{"compound": "LiInO2", "space_group": "R-3m", "system": "+1.5% uniaxial strain along [0001]", "method": "PET-OMAD-S (machine-learned potential)", "lowest optical phonon at the zone centre (negative if imaginary) [cm⁻¹]": 92.64}
{"compound": "N5Sc4Y", "space_group": "C2/m", "method": "PBE", "lowest optical phonon at the zone centre (negative if imaginary) [cm⁻¹]": 174.6}
{"compound": "CdPb2Sn3Te6", "space_group": "P4/mmm", "method": "MACE-MPA-0 (machine-learned potential)", "lowest optical phonon at the zone centre (negative if imaginary) [cm⁻¹]": -44.01}
{"compound": "AlAs8Ga7", "space_group": "P-4m2", "method": "PET-OMat-S (machine-learned potential)", "lowest optical phonon at the zone centre (negative if imaginary) [cm⁻¹]": 40.86}
{"compound": "HfAg", "space_group": "P4/nmm", "method": "PBEsol", "lowest optical phonon at the zone centre (negative if imaginary) [cm⁻¹]": 120.7}
{"compound": "IrCoNiAl3", "space_group": "P3m1", "method": "PET-OMat-S (machine-learned potential)", "lowest optical phonon at the zone centre (negative if imaginary) [cm⁻¹]": 146.6}
{"compound": "HfO6Pb2Sn", "space_group": "I4mm", "method": "MACE-MPA-0 (machine-learned potential)", "lowest optical phonon at the zone centre (negative if imaginary) [cm⁻¹]": -78.37}
{"compound": "CHgOSn", "space_group": "R3m", "system": "shear strain of +1.8% between the [1-100] and [0001] directions", "method": "r²SCAN", "lowest optical phonon at the zone centre (negative if imaginary) [cm⁻¹]": 32.71}